When a (V_O + 2H) defect near the interface of orthorhombic Hf0.5Zr0.5O2(100) on an amorphous SiO2 layer (5.7 Å into the amorphous SiO2 from interface 1) is calculated with HSE (remark: one site in one model; a metastable level; this method missed its lab check), the defect charge transition energy (+1/0) above the valence band edge of orthorhombic Hf0.5Zr0.5O2 is 1.08 eV.